| formula | system | method | remark | Ru 3d5/2 BE (vs. EF, one-point calibration to experiment) [eV] | Ru 3d5/2 core-level shift with respect to the substrate line [eV] |
|---|---|---|---|---|---|
| (2×2)-O_hcp/Ru(0001) at θ_O = 0.25 | surface Ru atom (bonded to 9 Ru, and to Cl of the adsorbate; 1.2 Å below the adsorbate-free surface's top heavy atom; one of 2 alike) beside intact adsorbed HfCl4, coverage 0.99 × 10¹⁴ cm⁻² | PBEsol ΔSCF on r2SCAN+rVV10 geometries | its lab check passed, but had no case like this | 279.74 | -0.25 |